- anatase titanium(IV) oxide (I4₁/amd, no. 141), Bi_{Ti} center, charge 0, spin 1/2, about D2d symmetry, nucleus: Ti with 6 O at 1.89 to 2.04 Å, 3.85 Å from the atom with the most spin, mean of 4 alike: PBEsol on HSE06 geometries (remark: this charge is never the stable one) ⁴⁷Ti isotropic hyperfine coupling constant 0.77 MHz, axial component of the ⁴⁷Ti hyperfine tensor, (A∥ − a_iso)/2 0.49 MHz, CQ(⁴⁷Ti) -23.0 MHz, Voronoi spin population of the atom 0.021 electrons